Computed values

Calculations on Hf2SeTe3 (P3m1, #156) (in the unit cell of W2SeTe3) with PBE+D3(BJ) yield a N(E) within ~0.2 eV of EF of 0.804 states/eV per atom.